{"compound": "reaction Ru(EtCp)(dmpd)(g) + chd(g) → Ru(s) + cyclo[C(CHCH3)CHCHCHCH](g) + cyclo[CH2CH2CH2CH2CHCH](g) + 2 CH3CCH(g) + 1/2 C2H4(g)", "system": "chd: 1,3-cyclohexadiene, dmpd: 2,4-dimethylpentadienyl", "method": "CCSD(T) with measured sublimation enthalpies", "ΔH(298 K) of reaction [eV]": 3.58}
{"compound": "reaction Mo((CH3)3CN)2Cl2(g) → Mo(s) + 2 CH3C(CH2)CH3(g) + N2(g) + 2 HCl(g)", "method": "ωB97M-V with measured sublimation enthalpies", "remark": "this method missed its lab check", "ΔH(298 K) of reaction [eV]": 0.80}
{"compound": "deposition of MoSi2(s) from MoCl5(g) and 13/4 SiH3CH3(g), releasing 5/4 SiCl4(g), 13/4 H2(g) and 13/4 CH4(g)", "method": "ωB97M-V with measured sublimation enthalpies and rev-vdW-DF2's formation energy of the solid", "remark": "this method missed its lab check", "ΔH(298 K) of reaction [eV]": -7.43}
{"compound": "the reaction Rh(EtCp)(cod)(g) + 15/2 N2H4(g) → Rh(s) + 15 HCN(g) + 18 H2(g)", "system": "cod: 1,5-cyclooctadiene", "method": "CCSD(T) with measured sublimation enthalpies", "ΔH(298 K) of reaction [eV]": 11.38}